Formula	Symmetry	Method	Result
PtBrCl3	Cc	r²SCAN+rVV10	calculated band gap 1.25 eV
TmNi4Cd	F-43m	r²SCAN	Tm 5d PDOS at E$_F$ (states/eV/Tm atom) 0.20; Ni 3d PDOS at E$_F$ (states/eV/Ni atom) 0.81; Cd 4d PDOS at E$_F$ (states/eV/Cd atom) 0.006